Computed values

Crystal & Symmetry & Case & Method & DOS within ~0.2 eV of E_F [states/eV per atom] & Strain energy E_s [meV atom⁻¹] & Average in-plane normal stress (+ tensile, − compressive) [GPa] \\
\hline
GeBi2Se4 & R-3m, rhombohedral & (0001)-plane biaxial strain: -0.8% & DFT-PBEsol & 0.435 & 0.748 & -0.480 \\